{"compound": "wurtzite AlN", "space_group": "P63mc, #186", "system": "(Y_{Al}–N_{i}) defect complex, charge 0, spin 1/2, about Cs symmetry, nucleus: Al with 4 N at 1.79 to 1.88 Å, 1.79 Å from the atom with the most spin, mean of 2 alike", "method": "DD-PBE0 on HSE06 geometries", "²⁷Al C_Q [MHz]": 5.43, "spin-up minus spin-down electron count in the atom's Voronoi cell [electrons]": 0.020}
{"compound": "α-Al2O3", "system": "Co_{Al}, charge -1, spin 3/2, about C3 symmetry, nucleus: Al with 6 O at 1.86 to 1.98 Å, 3.44 Å from the atom with the most spin, mean of 3 alike", "method": "DD-PBE0 on HSE06 geometries", "²⁷Al C_Q [MHz]": -4.46, "spin-up minus spin-down electron count in the atom's Voronoi cell [electrons]": 0.001}